Simulation summary

vanadium disilicide in P6222, #180, interstitial N atom (N_i), in equilibrium with N2 at 1 bar, compound phases excluded | r²SCAN+rVV10 on rescaled r²SCAN geometries (remark: not checked against measurements) | log10 of the solubility in N atoms per host atom (100 °C) -27.3 | log10 of the solubility in N atoms per host atom (400 °C) -17.3 | log10 of the solubility in N atoms per host atom (800 °C) -12.6